Simulation summary

[r2SCAN] Ni2MnTe3 (P6_3/mmc): bulk elastic modulus = 62 GPa
[r2SCAN] BaLaAlO4 (P2_12_12_1): bulk elastic modulus = 113 GPa
[r2SCAN] MgNbFe4 (F-43m): bulk elastic modulus = 144 GPa
[r2SCAN] Zr3CBi (Pnma): bulk elastic modulus = 138 GPa
[r2SCAN] ScFeAl (Amm2): bulk elastic modulus = 103 GPa
[r2SCAN] Bi2MnScO6 (C2/c): bulk elastic modulus = 97 GPa
[r2SCAN] Mn2Ni5Ge (P4/mmm): bulk elastic modulus = 177 GPa
[r2SCAN] Hf2Ni2Sn (P4_2/mnm): bulk elastic modulus = 155 GPa
[r2SCAN] spinel magnesium orthogermanate: bulk elastic modulus = 177 GPa [experimental value: bulk modulus = 179 GPa (spinel, single crystal, 298 K, adiabatic)]
[r2SCAN] Zr2V6Sb9 (P4/nmm): bulk elastic modulus = 80 GPa
[r2SCAN+U] Rb16CoFe15F48 (Fmmm): bulk elastic modulus = 73 GPa
[r2SCAN] Y4RhAg (F-43m): bulk elastic modulus = 62 GPa